Simulation summary

formula; symmetry; method; result
In5AlN5As; P3m1; DFT (r2SCAN); energy of formation -0.17 eV per atom
Ir; R-3m; rMGGAC; "density of states within about 0.2 eV of the Fermi level 1.027 states/eV per atom; mean Fermi velocity 5.432 10⁵ m/s"